First-principles data

| Compound | Case | Functional | Remark | Ga 1s XPS binding energy shift (initial-state approximation) referenced to the mean of all Ga sites in the defect-free film [eV] | Initial-state Ga 1s core-level shift (CLS) from the same atom's binding energy in the pristine structure [eV] |
|---|---|---|---|---|---|
| underdense amorphous InGaZnO4 of density 4.75 g/cm³ | Ga atom (bonded to 4 O; 2.47 Å from the defect) at interstitial H (charge -1; as a hydroxyl; nearest metals Ga at 2.5 Å, Zn at 2.5 Å, Ga at 2.9 Å, Zn at 2.9 Å and Zn at 3.2 Å) | r²SCAN | not checked against measurements; a learned potential made the glass; metals trap two of the electrons, and in HSE06 such forms are almost never as stable as charge +1; includes a lasting rearrangement of the glass; without the cell's charged background, about 0.2 eV higher per unit of positive charge; with the core hole its sign may differ | 0.12 | 0.06 |